Simulation summary

Within HSE, Sc_Si-V_Si in 4H-SiC (at the h site of Si and the k site of Si, spin moment 3 μB in charge state -2 and 2 μB in charge state -3) (remark: the same atoms are lower as another defect; the spin is unsure; the pair isn't bound at some charges; such energies were too low in their lab check) is found to have a photon energy of vertical emission on electron capture at charge -2, if radiative of 0.13 eV, a vertical optical transition energy for electron ionization at q = -3 of 0.90 eV, a vertical transition energy for radiative hole capture, initial charge state -3 of 2.24 eV and a vertical excitation energy from the VBM to the defect level, initial charge state -2 of 3.01 eV.
Pd/V(110), single adatom at a close-packed step was studied in GGA-PBEsol, where its distance to the closest V atom at the foot of the step equals 2.47 Å, its QTAIM charge at the foot of the step equals -0.90 e and its absolute value of the Hirshfeld magnetic moment at the step's foot equals 0.00 Bohr magnetons.